According to PBEsol, Ca diffusion along the Σ5 (210)[001] symmetric tilt grain boundary in fcc Rh (remark: the same calculation in r2SCAN missed its lab check; may depend on the cell's width) has a diffusion barrier of the Ca interstitial or interstitialcy along [001] of 2.41 eV and a diffusion barrier of the Ca interstitial or interstitialcy along [1-20] of 2.66 eV.